step in which adsorbed NH₃ and adsorbed O react to give adsorbed NH₂ and adsorbed OH on Rh(111); rev-vdW-DF2; N-H bond length in the transition state (breaking bond) 2.11 Å; H···O distance in the TS geometry (bond making) 0.99 Å; ν‡ (magnitude of the imaginary frequency, fixed slab) 164 1/cm; net Bader charge of the adsorbate at the transition state -0.68 e; change in forward activation energy on including zero-point energy -0.08 eV
step in which adsorbed N₂H₄ and adsorbed F react to give adsorbed NH₂NH and adsorbed HF on W(110); rev-vdW-DF2; N-H bond length in the transition state (breaking bond) 1.92 Å; H···F distance in the TS geometry (bond making) 0.97 Å; ν‡ (magnitude of the imaginary frequency, fixed slab) 194 1/cm; net Bader charge of the adsorbate at the transition state -0.55 e; change in forward activation energy on including zero-point energy -0.09 eV
reaction Hf(N(CH3)2)(NH)* → Hf(N(CH3)2)N* + H* on Hf/N-terminated HfN(100); rev-vdW-DF2 (remark: the program warned about an electronic state; the barrier may be too low, as DFT didn't follow the whole path); N-H bond length in the transition state (breaking bond) 1.50 Å; ν‡ (magnitude of the imaginary frequency, fixed slab) 1268 1/cm; net Bader charge of the adsorbate at the transition state -0.80 e; change in forward activation energy on including zero-point energy -0.13 eV
the reaction Mo(NH2)I3* → Mo(NH)I3* + H* on Mo/N-terminated β-Mo2N(001); rev-vdW-DF2 (remark: the program warned about an electronic state); N-H bond length in the transition state (breaking bond) 1.46 Å; ν‡ (magnitude of the imaginary frequency, fixed slab) 1330 1/cm; net Bader charge of the adsorbate at the transition state -1.11 e; change in forward activation energy on including zero-point energy -0.24 eV
decomposition of NH₃* to NH₂* + H* over Mo(110) in the presence of coadsorbed cyclopentadienyl (Cp) at 2.3 nm⁻², 1.75 nm² cell; rev-vdW-DF2; N-H bond length in the transition state (breaking bond) 1.32 Å; ν‡ (magnitude of the imaginary frequency, fixed slab) 1277 1/cm; net Bader charge of the adsorbate at the transition state -0.33 e; change in forward activation energy on including zero-point energy -0.18 eV
reaction Ti(N(CH3)2)2(NH)* → Ti(HN(CH3)2)(N(CH3)2)N* on N/Ti-terminated TiN(100); rev-vdW-DF2; N-H bond length in the transition state (breaking bond) 1.35 Å; N···H distance in the TS geometry (bond making) 1.38 Å; ν‡ (magnitude of the imaginary frequency, fixed slab) 1543 1/cm; net Bader charge of the adsorbate at the transition state -0.26 e; change in forward activation energy on including zero-point energy -0.07 eV
surface reaction NH₃(ads) + O(ads) → NH₂(ads) + OH(ads) on Ni/Si-terminated NiSi(111); rev-vdW-DF2; N-H bond length in the transition state (breaking bond) 1.28 Å; H···O distance in the TS geometry (bond making) 1.25 Å; ν‡ (magnitude of the imaginary frequency, fixed slab) 883 1/cm; net Bader charge of the adsorbate at the transition state -1.47 e; change in forward activation energy on including zero-point energy -0.13 eV
reaction Ta(N(CH3)2)5(NH2)* → Ta(N(CH3)2)5(NH)* + H* on N-terminated ε-TaN(10-11); rev-vdW-DF2; N-H bond length in the transition state (breaking bond) 1.37 Å; ν‡ (magnitude of the imaginary frequency, fixed slab) 1563 1/cm; net Bader charge of the adsorbate at the transition state -0.71 e; change in forward activation energy on including zero-point energy -0.11 eV
the reaction CH2NH2* → CH2NH* + H* on Co/Si-terminated CoSi(100); rev-vdW-DF2; N-H bond length in the transition state (breaking bond) 1.52 Å; ν‡ (magnitude of the imaginary frequency, fixed slab) 981 1/cm; net Bader charge of the adsorbate at the transition state -0.69 e; change in forward activation energy on including zero-point energy -0.28 eV
N₂H₄* + O* → NH₂NH* + OH* on Ru(0001) predosed to 9.8 O per nm², 1.02 nm² cell; rev-vdW-DF2 (remark: the layer rearranges into a higher form than its reference, and a lower one may exist); N-H bond length in the transition state (breaking bond) 1.39 Å; H···O distance in the TS geometry (bond making) 1.14 Å; ν‡ (magnitude of the imaginary frequency, fixed slab) 596 1/cm; net Bader charge of the adsorbate at the transition state -0.53 e; change in forward activation energy on including zero-point energy -0.14 eV
CHNH₂* → CHNH* + H* on Ni(111); rev-vdW-DF2; N-H bond length in the transition state (breaking bond) 1.42 Å; ν‡ (magnitude of the imaginary frequency, fixed slab) 1287 1/cm; net Bader charge of the adsorbate at the transition state -0.28 e; change in forward activation energy on including zero-point energy -0.23 eV
reaction NH₂* + O* → NH* + OH* on Al-terminated Al₃Ta(110); rev-vdW-DF2; N-H bond length in the transition state (breaking bond) 1.52 Å; H···O distance in the TS geometry (bond making) 1.14 Å; ν‡ (magnitude of the imaginary frequency, fixed slab) 648 1/cm; net Bader charge of the adsorbate at the transition state -2.55 e; change in forward activation energy on including zero-point energy -0.15 eV
elementary step CH₂CNH* + * → CH₂CN* + H* on RuAl(100) with Al termination; rev-vdW-DF2; N-H bond length in the transition state (breaking bond) 1.74 Å; ν‡ (magnitude of the imaginary frequency, fixed slab) 869 1/cm; net Bader charge of the adsorbate at the transition state -1.96 e; change in forward activation energy on including zero-point energy -0.21 eV
NH₃* dissociation into NH₂* + H* on the Ir(111) surface at an acac coverage of 1.9 nm⁻², 1.61 nm² cell, acac: acetylacetonate; rev-vdW-DF2; N-H bond length in the transition state (breaking bond) 1.64 Å; ν‡ (magnitude of the imaginary frequency, fixed slab) 844 1/cm; net Bader charge of the adsorbate at the transition state -0.08 e; change in forward activation energy on including zero-point energy -0.25 eV
the reaction NH2* + O* → NH* + OH* on Pt(111); rev-vdW-DF2; N-H bond length in the transition state (breaking bond) 1.31 Å; H···O distance in the TS geometry (bond making) 1.21 Å; ν‡ (magnitude of the imaginary frequency, fixed slab) 1208 1/cm; net Bader charge of the adsorbate at the transition state -0.78 e; change in forward activation energy on including zero-point energy -0.15 eV
the reaction CH3NH2* → CH3NH* + H* on Co(0001); rev-vdW-DF2; N-H bond length in the transition state (breaking bond) 1.46 Å; ν‡ (magnitude of the imaginary frequency, fixed slab) 1153 1/cm; net Bader charge of the adsorbate at the transition state -0.20 e; change in forward activation energy on including zero-point energy -0.21 eV
the reaction CHNH2* → CHNH* + H* on Si-terminated HfSi(210) (axes b < c < a); rev-vdW-DF2; N-H bond length in the transition state (breaking bond) 1.54 Å; ν‡ (magnitude of the imaginary frequency, fixed slab) 1147 1/cm; net Bader charge of the adsorbate at the transition state -1.41 e; change in forward activation energy on including zero-point energy -0.21 eV
Me-amd* + N₂H₄* → HMe-amd* + NH₂NH* on the Cu(111) surface, HMe-amd: N,N'-dimethylacetamidine, Me-amd: N,N'-dimethylacetamidinate; rev-vdW-DF2; N-H bond length in the transition state (breaking bond) 1.36 Å; N···H distance in the TS geometry (bond making) 1.24 Å; ν‡ (magnitude of the imaginary frequency, fixed slab) 880 1/cm; net Bader charge of the adsorbate at the transition state -0.43 e; change in forward activation energy on including zero-point energy -0.13 eV
dissociation of CH₂NH* into CH₂N* and H* on the Si-terminated TiSi(210) surface (lattice parameters b < c < a); rev-vdW-DF2; N-H bond length in the transition state (breaking bond) 1.45 Å; ν‡ (magnitude of the imaginary frequency, fixed slab) 1243 1/cm; net Bader charge of the adsorbate at the transition state -1.39 e; change in forward activation energy on including zero-point energy -0.18 eV
dissociation of adsorbed CHNH₂ into CHNH* and H* on Al-terminated θ-CuAl₂(001); rev-vdW-DF2; N-H bond length in the transition state (breaking bond) 1.54 Å; ν‡ (magnitude of the imaginary frequency, fixed slab) 1040 1/cm; change in forward activation energy on including zero-point energy -0.24 eV
elementary step CNH₂* + * → CNH* + H* on TaSi₂(101̄2) with Si termination; rev-vdW-DF2 (remark: the surface itself rearranges); N-H bond length in the transition state (breaking bond) 1.48 Å; ν‡ (magnitude of the imaginary frequency, fixed slab) 1375 1/cm; net Bader charge of the adsorbate at the transition state -1.49 e; change in forward activation energy on including zero-point energy -0.24 eV
reaction NH₃* + F* → NH₂* + HF* on Si-terminated NbSi₂(101̄2); rev-vdW-DF2; N-H bond length in the transition state (breaking bond) 1.66 Å; H···F distance in the TS geometry (bond making) 1.00 Å; ν‡ (magnitude of the imaginary frequency, fixed slab) 95 1/cm; net Bader charge of the adsorbate at the transition state -0.78 e; change in forward activation energy on including zero-point energy -0.09 eV
surface reaction NH₃(ads) + F(ads) → NH₂(ads) + HF(ads) on Al/Rh-terminated RhAl(110); rev-vdW-DF2; N-H bond length in the transition state (breaking bond) 1.83 Å; H···F distance in the TS geometry (bond making) 0.99 Å; ν‡ (magnitude of the imaginary frequency, fixed slab) 65 1/cm; net Bader charge of the adsorbate at the transition state -0.80 e; change in forward activation energy on including zero-point energy -0.09 eV
elementary step CNH₂* → CNH* + H* at the Si/Ti-terminated (0001) surface of Ti₅Si₃; rev-vdW-DF2 (remark: the program warned about an electronic state; the barrier may be too low, as DFT didn't follow the whole path); N-H bond length in the transition state (breaking bond) 1.39 Å; ν‡ (magnitude of the imaginary frequency, fixed slab) 912 1/cm; net Bader charge of the adsorbate at the transition state -1.36 e; change in forward activation energy on including zero-point energy -0.24 eV